Calculated properties

crystal; space group; system; theory; remark; result
hydroxylated α-Al2O3(0001) (15.3 bridging OH/nm²); -; band of the antisymmetric C-H stretch of CH3 bonded to Al (10 modes per cell) at the reacting site after the step O-SiMe3* + Al2Me6 → O-Al2Me5* + SiMe4 (earlier: SiMe3(NMe2) binds at O-H and loses NMe2 as HNMe2), supercell cross-section 1.4 nm²; rev-vdW-DF2; "not checked against measurements; the product may have lower forms"; infrared intensity (per cell, field normal to the surface) 29 km/mol
alpha-quartz SiO2; P3_221; O–Zr defect pair (O(i)–Zr(Si)), charge +1, spin 1/2, about C1 symmetry, nucleus: Zr with 6 O at 1.89 to 2.52 Å, part of the defect, 2.32 Å from the atom with the most spin; hybrid DFT (HSE06); the isotropic part lacks core polarization; axial ⁹¹Zr hyperfine coupling b (A∥ = a + 2b) -0.40 MHz
Hf0.5Zr0.5O2 (polar orthorhombic, Pca2_1) co-doped with La on 12.5% and Ti on 6.25% of cation sites, with charge-compensating vacancies on 3.12% of the O sublattice; -; no applied stress, random alloy modelled by one Hf13Zr13La4Ti2O62 SQS, single-domain, axis convention: 1 the longest axis, 3 parallel to P on the fluorite-referenced branch; r2SCAN+rVV10; not checked against measurements; "piezoelectric constant e31 0.54 C/m²; piezoelectric constant e32 -0.40 C/m²; piezoelectric constant e15 0.22 C/m²; piezoelectric constant e24 0.83 C/m²"
bare Cu(100); -; ordered monolayer of the thiol C6H5F9S (R-SH → RS* + ½ H2, R = 1H,1H,2H,2H-perfluorohexyl), 2.25 molecules per nm², 1 per cell; optB88-vdW on rev-vdW-DF2 geometries; "not checked against measurements; without the metal adatoms that real thiolates bind"; reaction energy per molecule (from the uncoated surface and the gas, negative if favourable) -2.09 eV
cubic Be1 Se1; F-43m; under uniaxial tension along [111], all other stress components relaxed; DFT (r2SCAN); this method missed its lab check; "ideal tensile strength (first peak of the true stress) 12.7 GPa; ratio of the ideal strength to the Young's modulus 0.078"
antipolar orthorhombic (Pbca) ZrO2 with Ti on 12.5% of the cation sites; -; clamped to the polar phase's (111) plane at +2% biaxial strain, in its own lowest orientation, one quasi-random Zr28Ti4O64 cell; r2SCAN+rVV10; "not checked against measurements; the polar phase is strongly distorted"; energy relative to the polar Pca21 film 21.1 meV per formula unit
a-In–Ga–Zn–O with cation ratio In:Ga:Zn = 4:2:3; -; "In atom (neighbours O at 2.07, 2.08, 2.08, 2.23 and 2.38 Å; nearest metal In at 2.97 Å; 6.09 Å from the defect) at an O vacancy holding one H (charge 0; as H on metal; the missing O was bonded to 2 In and 1 Zn; nearest metals Zn at 1.8 Å, In at 1.8 Å, In at 3.3 Å, Ga at 3.5 Å and In at 3.5 Å)"; HSE06 on r2SCAN geometries; "not checked against measurements; a learned potential made the glass; it may ionize in a larger cell; this method's Ga and In couplings were 30 to 70% too small in two measured radicals; the isotropic part lacks core polarization; this form is never the stable one in HSE06"; "isotropic ¹¹⁵In hyperfine coupling 70.1 MHz; principal ¹¹⁵In hyperfine value (smallest in size) 67.5 MHz; principal ¹¹⁵In hyperfine value (middle in size) 68.7 MHz; principal ¹¹⁵In hyperfine value (largest in size) 74.2 MHz"
SiH2I2 on Ru/Si-terminated RuSi(110) (CsCl type) with 14.4 Si/nm² precoverage; -; cell cross-section 0.97 nm^2; r2SCAN+rVV10//rev-vdW-DF2; the same calculation in rev-vdW-DF2 missed its lab check on clean surfaces; adsorption energy (negative if bound) -0.54 eV
SiBr2Cl adsorbed on Si-terminated Mo3Si(110) precovered with 11.8 O per nm²; -; 1.35 nm² cell; rev-vdW-DF2; "the surface itself rearranges; the layer rearranges into a higher form than its reference, and a lower one may exist; the layer has a lower arrangement that the search missed"; "net Bader charge on the adsorbate -0.37 e; work function change on adsorption -0.14 eV; highest harmonic wavenumber of the adsorbate 523 cm-1"
amorphous In-Ga oxide (In:Ga = 1:1); -; "O atom (bonded to 2 In and 1 Ga; to 1 In and 2 Ga without the defect; 2.51 Å from the defect) at an O vacancy with one H 3.0 Å away (charge +1; as H on metal; the missing O was bonded to 2 In and 2 Ga; the metals nearest to the vacant site are In at 2.2 Å, Ga at 2.4 Å, Ga at 2.4 Å, In at 2.8 Å and Ga at 3.4 Å)"; LAK on r2SCAN geometries; "such values missed their lab check; a learned potential made the glass"; quadrupole coupling C_Q of ¹⁷O 4.19 MHz
SiO2/Si(111); -; "Si atom (bonded to 2 O at 1.59 Å and 1 Si at 2.31 Å; 0.0 Å from the defect's centre; 1.2 Å into the amorphous SiO2 from the interface) at a Si dangling bond (backed by two O and one Si) (charge +1; 1.2 Å into the amorphous SiO2 from the interface) in a stack"; hybrid DFT (HSE06); one small model of the interface; intrinsic-atomic-orbital (IAO) charge of Si (ground state) 1.38 e
Ru(acac)3 on Ru(10-15) with 10.6 preadsorbed B atoms per nm²; -; 1.69 nm² cell, acac: acetylacetonate; r2SCAN+rVV10//rev-vdW-DF2; "the same calculation in rev-vdW-DF2 missed its lab check on clean surfaces; the surface itself rearranges; the program warned about an electronic state; the search may have missed a lower arrangement of the layer; the clean surface was searched harder than the layer; it binds differently on the clean surface"; change in adsorption energy from the clean surface (positive if weaker) 2.79 eV
reaction C2H6* → 2 CH3* on Mo/Si-terminated tetragonal MoSi2(110); -; -; harmonic transition-state theory on r2SCAN+rVV10//rev-vdW-DF2; the same calculation in rev-vdW-DF2 missed its lab check on barriers; "log10 of the forward rate constant in s⁻¹ (200 °C) -17.1; log10 of the forward rate constant in s⁻¹ (300 °C) -12.0; log10 of the forward rate constant in s⁻¹ (400 °C) -8.4; log10 of the backward rate constant in s⁻¹ (300 °C, per site at unit coverages) -6.9; log10 of the reaction probability per collision from the gas (300 °C) -23.3"
Ge(100)-(2×1), with one H on each dimer atom; -; "etch step (*Ge)2Ge(OH)2 + H2O(g) → (*Ge)Ge(OH)3 + *GeH (H2O breaking the Ge-Ge back bond; once the site has reacted with 1 H2O), 1.28 nm² cell"; r2SCAN+rVV10; -; "length of the new Ge-O bond in the product 1.79 Å; length of the new Ge-H bond in the product 1.54 Å"
hydrolysis of the Si–O bond in the SiO2 cluster model SiF3-OSiH3 by H2O in aqueous solution; -; 1 further explicit water, in pure water, associative path; DLPNO-CCSD(T)/CBS//B3LYP-D4 plus ωB97M-V/SMD solvation; this method missed its lab check; "Gibbs energy of the reactant complex relative to the separated reactants (25 °C) 20.6 kJ/mol; Gibbs energy of the first intermediate relative to the separated reactants (adduct, 25 °C) 24.1 kJ/mol; Gibbs energy of the second transition state relative to the separated reactants (2 H transfers, 25 °C) 66.1 kJ/mol; Gibbs energy of the second intermediate relative to the separated reactants (adduct, 25 °C) 38.3 kJ/mol; Gibbs energy of the third transition state relative to the separated reactants (Si-O breaks, 25 °C) 38.5 kJ/mol; Gibbs energy of the product complex relative to the separated reactants (25 °C) 29.0 kJ/mol"
the gas-phase protolysis Ir(CH3O)2F4 + CH3OH → Ir(CH3O)3F3 + HF; -; -; ωB97X-D3(BJ); -; "reaction entropy at 298 K and 1 bar -19.1 J/(mol K); zero-point contribution to the reaction enthalpy -3.8 kJ/mol"